Simulation summary

tetragonal BTO [P4mm] | HSE06 | calculated smallest direct band-gap energy E$_g$,dir 3.69 eV; vs experimental value: smallest direct gap 3.13 eV (tetragonal, single crystal, 298 K, from k^2 extrapolation, optical absorption edge)